Formula & Symmetry & Case & Theory & Remark & CBM effective mass [mₑ] \\
\hline
NbTaLu$_{2}$O$_{8}$ & No. 3 & - & DFT-PBEsol & - & 4.72 \\
Pb$_{8}$S$_{3}$Se$_{3}$Te$_{2}$ & No. 6 & - & DFT (LDA) & - & 0.37 \\
W3MoO12 & Amm2 & -2.4% uniaxial strain along [010] & DFT-r2SCAN & - & 0.27 \\
Y$_{2}$K$_{2}$S$_{3}$O & No. 6 & - & DFT-r2SCAN & doubtful & 0.61 \\
LiBPbO$_{4}$ & No. 82 & - & DFT-r2SCAN & - & 0.63 \\
Hf2GeSiO8 & I-4m2 & +1.5% shear strain between [110] and [001] & DFT-PBE & - & 0.60 \\
Sc$_{2}$Ge$_{2}$Te$_{5}$ & No. 164 & - & vdW-DF & doubtful & 0.55 \\
Ti$_{2}$ZrPb$_{3}$O$_{9}$ & No. 99 & -3% biaxial strain in the (001) plane & DFT-PBEsol & - & 0.85 \\